Calculations on the ligand transfer O* + CCl4 → O-CCl3* + Cl*, which hands Cl to a top Al atom (originally bonded to 3 O) on bare α-Al2O3(0001) (1.37 nm² cell) with r2SCAN+rVV10 (remark: the saddle may be that of another motion) yield a ΔZPE of activation from the adsorbed state of 0.00 eV and a zero-point vibrational energy correction to the TS energy, with separated reactants as the zero of energy of 0.02 eV.

With HISS, we obtain for interstitial Y in diamond cubic Si (Fd-3m) (net spin 2 μB at charge +1 and 3 μB at charge 0) (remark: the spin is unsure; from an extrapolated curve; such barriers missed their lab check, and real ones can be far lower) a height of the crossing point above the initial-state minimum in the configuration coordinate diagram, electron capture at q = +1 of 0.16 eV.

Calculations on migration of the Cl interstitial in Ru (ruthenium) (P6_3/mmc) (direction of slowest transport, nearly the same in all directions) with RPBE + harmonic transition-state theory on rescaled r2SCAN geometries and vibrations (remark: not checked against measurements; the small cell strains the interstitial, raising its energy; the small cell strains the saddle, raising its energy; most of the impurity would be trapped at vacancies, so a measured diffusivity would be lower) yield a base-10 logarithm of the diffusivity D (m²/s) at 100 °C of -17.5, a base-10 logarithm of the diffusivity D (m²/s) at 400 °C of -12.6, a base-10 logarithm of the diffusivity D (m²/s) at 800 °C of -10.4, an apparent activation energy of the diffusion coefficient at 400 °C of 0.81 eV and a log₁₀ of the diffusivity prefactor in m²/s at 400 °C of -6.6.

With r²SCAN, we obtain for an unsupported 1.04-nm-thick nanosheet with (100) faces, made of RuAl (ruthenium aluminide) (Pm-3m) (7 atomic planes, Al termination on each side, ordered F adsorption on the top surface at 5.6 atoms nm⁻², [011] transport at 300 K) (remark: not checked against measurements) a ballistic conductance normalised to width of 11.7 G₀/nm, a ballistic conductance normalised to cross-sectional area of 0.866 ×10¹⁵ S/m², a conductance per unit cross section relative to bulk in the ballistic limit of 0.636, a ratio of electrical conductivity to that of the bulk for a common constant relaxation time of 0.595 and a ballistic conductance ratio G/G_clean (same crystallographic direction) of 1.16.

With HSE06-D3(BJ)//r2SCAN+rVV10, we obtain for trichloro(cyclopentadienyl)hafnium adsorbed on a full inhibitor layer of (dimethylamino)trimethylsilane (bound by SiMe3(NMe2) + H* → SiC3H9* + C2H7N; 2.8 per nm²) on a-SiO2 (4.1 OH/nm²) (1.45 nm² surface unit cell) (remark: not checked against measurements; one patch of a glass that a learned potential made; the slab has a lower form) an adsorption energy of the intact molecule, negative when bound of -0.66 eV.

Calculations on a N vacancy paired with a F-for-O substitution in sinoite (disilicon dinitride oxide) (charge +1, spin 1/2, about C1 symmetry, nucleus: F with 1 Si at 1.66 Å, part of the defect, 3.23 Å from the atom with the most spin) with DD-PBE0 on HSE06 geometries (remark: this charge is never the stable one) yield a Fermi contact hyperfine constant for ¹⁹F of 120 MHz, an axial component b of the fluorine-19 hyperfine interaction (A∥ = a_iso + 2b) of 16.6 MHz and a spin density integrated over the atom's Voronoi cell of 0.018 electrons.

Calculations on adsorbed CCHCHCHCHC on the silicon-terminated (210) surface of TiSi (indexed with b < c < a) with optB88-vdW//rev-vdW-DF2 (remark: the same calculation in rev-vdW-DF2 missed its lab check) yield a formation energy referenced to gas-phase CH4 and H2 of 6.61 eV.

With HSE06 on r2SCAN+rVV10 geometries, we obtain for the 180° domain boundary on (11-20) in wurtzite ZnS (a-plane (armchair) inversion domain boundary, -2% basal-plane biaxial strain) (remark: not checked against measurements; small changes of the gap are unreliable) a computed E_gap (of a single domain, on the supercell's k-mesh) of 3.36 eV, a computed E_gap (with the walls, on the supercell's k-mesh) of 3.42 eV, a valence-band offset relative to a single domain of 0.00 eV and a conduction band edge energy referenced to the single-domain conduction band edge of 0.06 eV.